When the reaction H(g) + CH3* → CH2* + H2(g) (abstraction by a radical) at a surface Si atom on otherwise H-saturated 4H-SiC(0001) (co-adsorbed H on an adjacent Si, slab supercell with 0.98 nm² surface area per side) is calculated with r2SCAN+rVV10, the transition-state interatomic distance of the H–H bond made in the reaction is 0.90 Å, the TS bond length of the C–H bond that is cleaved is 1.39 Å and the lower bound on the size of the imaginary frequency along the reaction coordinate at the TS is 1099 cm^-1.

When the reaction N-Ta(NMe2)4* + H → N-Ta(NMe2)3(NMeCH2)* + H2 (hydrogen abstraction by a radical; following N-H* + Ta(NMe2)5 → N-Ta(NMe2)4* + HNMe2; the grafted Ta is bonded to one N of the surface) on θ-phase TaN(0001) with one monolayer of NH occupying the lattice sites of the next N layer (surface cell area 0.89 nm²) is calculated with r2SCAN+rVV10, the transition-state interatomic distance of the H–H bond made in the reaction is 1.17 Å, the TS bond length of the C–H bond that is cleaved is 1.20 Å and the lower bound on the size of the imaginary frequency along the reaction coordinate at the TS is 597 cm^-1.